LDA run on Sb4AlNAs4 in I-4 (remark: without LO-TO splitting) finished: highest phonon wavenumber at q = 0 (without LO–TO splitting) = 388 cm-1